Simulation summary

DFT-PBEsol gives a neutral manganese-on-tungsten antisite in manganese(II) tungstate (MnWO₄) in P1̄, no. 2 (36-site supercell) a D(E) averaged from about 0.4 eV below to about 0.4 eV above EF of 0.305 states/eV per atom, a degree of spin polarisation around EF of -1.11 %, a net spin magnetic moment per cell of 2.751 Bohr magnetons and a max. atomic spin moment ms of 4.069 Bohr magnetons.
DFT-HSE06 gives Zn substituting for Sn in Pd6AlSn2 in P-62m (25% Zn) a D(E) averaged from about 0.4 eV below to about 0.4 eV above EF of 0.293 states/eV per atom.